DFT results

Q: What does r2SCAN+rVV10 give for the reaction SiH4(g) → SiH3* + H* (dissociative adsorption; SiH3 goes to the Ge atom and H to the Si atom) at the two atoms of one dimer (bare Si and bare Ge) on otherwise H-covered Si(001)-2×1 (2.36 nm² cell) (remark: not checked against measurements)?
A: The adsorption energy before reaction (negative if bound) is -0.36 eV and the overall reaction energy, from the separated reactants to the product is -2.13 eV.

Q: What does rev-vdW-DF2//r2SCAN+rVV10 give for the etch step NF3(g) → F (on 1 Si) + NF2 (on 1 Si) (NF3 breaking its N-F bond) on clean Si(100) surface in the p(2×2) buckled-dimer reconstruction (1.18 nm² cell) (remark: not checked against measurements)?
A: The adsorption energy before reaction (negative if bound) is -0.20 eV and the reaction energy ΔEr from the isolated reactants to the product is -4.47 eV.

Q: What does ωB97M-V//r2SCAN+rVV10 give for the ligand transfer F* + HCl → Cl* + HF, which hands Cl to a top Si atom (originally bonded to 3 O and 1 F) on amorphous SiO2 with 4.1 F per nm² (1.45 nm² cell) (remark: not checked against measurements; one patch of a glass that a learned potential made)?
A: The adsorption energy before reaction (negative if bound) is -0.28 eV, the energy change of reaction, separated reactants to products after desorption is 0.54 eV, the energy of the adsorbed product state with respect to the separated reactants is 0.24 eV and the desorption energy of the volatile product is 0.30 eV.

Q: What does RPBE//r2SCAN+rVV10 give for the reaction Si2H6(g) + H* → SiH3* + SiH4(g) (exchange with a surface group; the molecule's Si atom bonds to the surface group's H atom, and the rest of the molecule stays on the surface) at a surface P atom on H-covered InP(001)-2×2 (one H on each dimer, 1.39 nm² cell) (remark: not checked against measurements)?
A: The reactant adsorption energy (negative if bound) is 0.27 eV, the final-state energy with the by-product desorbed, referenced to the isolated reactants is 0.18 eV, the pre-desorption reaction energy E_rxn (vs. separated reactants) is 0.19 eV and the E_des of the gas-phase product is -0.01 eV.

Q: What does r2SCAN+rVV10 give for the reaction AsH3(g) → AsH2* + H* (dissociative adsorption) at the two atoms of one dimer (bare Ge and bare Ge) on clean strained-Ge (001) surface (2×1, +1.5% in-plane strain) (2.64 nm² cell) (remark: not checked against measurements)?
A: The adsorption energy before reaction (negative if bound) is -0.81 eV and the overall reaction energy, from the separated reactants to the product is -1.77 eV.

Task: estimate the HSE06-D3(BJ)//r2SCAN+rVV10 with a ωB97M-V cluster correction result for the reaction N-H* + SiH3(NiPr2) → N-SiH2(NiPr2)* + H2 (first ligand exchange) on β-Si₃N₄(0001) with NH₂ at 6.0 × 10¹⁴ cm⁻² and NH at 6.0 × 10¹⁴ cm⁻² (1.50 nm² cell) (remark: not checked against measurements).
Answer: reactant adsorption energy (negative if bound) -0.62 eV, final-state energy with the by-product desorbed, referenced to the isolated reactants -1.04 eV, pre-desorption reaction energy E_rxn (vs. separated reactants) -1.12 eV and E_des of the gas-phase product 0.08 eV

Q: What does HSE06-D3(BJ)//r2SCAN+rVV10 give for the ligand transfer F* + SiHCl(CH3)2 → H* + SiFCl(CH3)2, which hands H to a top Al atom (originally bonded to 2 O and 2 F) on amorphous Al2O3 with 7.2 F per nm² (1.11 nm² cell) (remark: not checked against measurements; one patch of a glass that a learned potential made; the surface is metastable, as it has a lower form)?
A: The adsorption energy before reaction (negative if bound) is -0.96 eV, the energy change of reaction, separated reactants to products after desorption is 0.35 eV, the energy of the adsorbed product state with respect to the separated reactants is -0.33 eV and the desorption energy of the volatile product is 0.68 eV.

Q: What does RPBE//r2SCAN+rVV10 give for the etch step CH3F(g) → CH3 (on 1 Pd) + F (on 3 Pd) (CH3F breaking its C-F bond) on clean (111) surface of palladium (1.05 nm² cell) (remark: not checked against measurements; its electronic state is in doubt)?
A: The adsorption energy before reaction (negative if bound) is 0.22 eV and the reaction energy ΔEr from the isolated reactants to the product is 0.71 eV.

Q: What does RPBE//r2SCAN+rVV10 give for the reaction GeH4(g) → GeH3* + H* (dissociative adsorption; GeH3 goes to the N atom and H to the Ga atom) at two bonded surface atoms (bare Ga and bare N) on bare GaN(101̄0) surface (1.32 nm² cell) (remark: not checked against measurements)?
A: The adsorption energy before reaction (negative if bound) is 0.08 eV, the overall reaction energy, from the separated reactants to the product is -1.15 eV and the energy of reaction from isolated reactants to product, at the best site identified is -1.74 eV.

Q: What does RPBE//r2SCAN+rVV10 give for the reaction Ga(C2H5)3(g) → Ga(C2H5)2* + C2H5* (dissociative adsorption; Ga(C2H5)2 goes to the As atom and C2H5 to the Ga atom) at a threefold atom at the trench's edge and the dimer atom that it bears (bare Ga and bare As) on clean GaAs(001)-β2(2×4) (2.55 nm² cell) (remark: not checked against measurements)?
A: The adsorption energy before reaction (negative if bound) is 0.57 eV and the overall reaction energy, from the separated reactants to the product is -0.41 eV.

Task: estimate the rev-vdW-DF2//r2SCAN+rVV10 result for the ligand transfer F* + BCl3 → Cl* + BFCl2, which hands Cl to a top Al atom (originally bonded to 4 F and 2 O) on amorphous AlOF (1.39 nm² cell) (remark: not checked against measurements; one site of one small amorphous model; the starting site has a lower form).
Answer: adsorption energy before reaction (negative if bound) -0.34 eV, energy change of reaction, separated reactants to products after desorption -0.23 eV, energy of the adsorbed product state with respect to the separated reactants -0.75 eV and desorption energy of the volatile product 0.51 eV

Task: estimate the HSE06-D3(BJ)//r2SCAN+rVV10 result for the etch step HBr(g) → Br (on 1 Ga) + H (on 1 OH) (HBr splitting its H-Br bond, starting over Ga and O) on hydroxylated β-Ga2O3(010), with 5.8 terminal OH and 5.8 bridging OH per nm² (1.37 nm² cell) (remark: not checked against measurements).
Answer: reactant adsorption energy (negative if bound) -0.34 eV, energy of the product state with respect to the non-interacting reactants -1.24 eV and energy of the same dissociation (from the separated reactants to its lowest product found, which may be bonded otherwise than in the equation) -1.43 eV